DFT results

crystal; symmetry; system; functional; remark; result
Bi2FeMgO6; R3; Sc substitutional on Mg, 1 out of 4; BEEF-vdW; -; "density of states within about 0.4 eV of the Fermi energy 0.208 states/eV per atom; degree of spin polarisation around EF -2.95 %; total spin moment ms of the cell 16.86 Bohr magnetons; max. atomic spin moment ms 3.932 Bohr magnetons"
AlPdPt2; Fmmm; -; DFT (PBEsol); -; density of states within about 0.4 eV of the Fermi energy 0.554 states/eV per atom
Al2Co; P4/mmm; neutral vacancy on the Co sublattice, 24-atom simulation cell; HSE06 hybrid DFT; -; density of states within about 0.4 eV of the Fermi energy 0.295 states/eV per atom
TiNiCuZn; F-43m; Pt substituting for Cu, 1 in 8; r2SCAN meta-GGA; -; density of states within about 0.4 eV of the Fermi energy 0.627 states/eV per atom
Ni3Sb; Pm-3n; Bi substitutional on Sb, 1 out of 8; vdW-DF; -; density of states within about 0.4 eV of the Fermi energy 1.201 states/eV per atom
CaZn4Ge3; P4/mmm; -; PBEsol+D3(BJ); -; density of states within about 0.4 eV of the Fermi energy 0.209 states/eV per atom
CaInNSr2; P4/mmm; Pb substitutional on Sr, 1 out of 16; r2SCAN meta-GGA; -; density of states within about 0.4 eV of the Fermi energy 0.738 states/eV per atom
NbPt12Zn3; P4/mmm; Ga substitutional on Pt (site 2 of 5), 1 out of 24; r2SCAN meta-GGA; -; density of states within about 0.4 eV of the Fermi energy 0.574 states/eV per atom
AgCu2I4; I-4; neutral vacancy on the Cu sublattice (site 2 of 2), 35-atom simulation cell; HSE06 hybrid DFT; -; density of states within about 0.4 eV of the Fermi energy 0.705 states/eV per atom
Nb3Au; Pm-3n; -; N12-SX; -; density of states within about 0.4 eV of the Fermi energy 0.919 states/eV per atom
BaIrGe; P213; Cs substituting for Ba, 1 in 8; r2SCAN meta-GGA; -; density of states within about 0.4 eV of the Fermi energy 0.565 states/eV per atom
Ca2HfPt4Ga3; P-4m2; -; mBEEF; -; density of states within about 0.4 eV of the Fermi energy 0.496 states/eV per atom
ZrMoSi; Pnma; -; HSE03; -; density of states within about 0.4 eV of the Fermi energy 0.378 states/eV per atom
Sb2SiZr6; P31m; neutral Sb-on-Zr antisite (11-fold site), 27-atom simulation cell; HSE06 hybrid DFT; doubtful: the average over energy may be far from the value at the Fermi level itself, and can even change the other way; density of states within about 0.4 eV of the Fermi energy 0.379 states/eV per atom
Al5CuTa2; P4/mmm; neutral vacancy on the Al sublattice (next to 6 Al, 2 Cu and 4 Ta), 32-atom simulation cell; r2SCAN+SOC; -; density of states within about 0.4 eV of the Fermi energy 0.455 states/eV per atom
InIrO4; I41md; neutral vacancy on the In sublattice, 24-atom simulation cell; r2SCAN meta-GGA; -; density of states within about 0.4 eV of the Fermi energy 0.595 states/eV per atom